Calculated properties

formula; space group; case; functional; surface energy relative to the bulk and H2 molecules [J/m²]
zinc-blende SiGe(1 1 0) surface; F4̄3m, #216; 13.9 Å thick hydrogen-passivated film; LDA; 0.193
R8 Ge(112̄0) surface; -; 7.5 Å thick hydrogen-passivated film; PET-OMAD-S (machine-learned potential); 0.436